Computed values

Sr$_2$RuAlO$_6$ (Fm-3m), +2% biaxial strain in the (001) plane / rSCAN (remark: not the ground state) / largest atomic spin magnetic moment: 1.983 Bohr magnetons
aluminum telluride (I4$_1$md), on the lattice of Ga2Te3 / HSE / calculated band gap: 2.29 eV; vs experimental value: unstrained Al2Te3 (phase not stated): band gap = 2.4 eV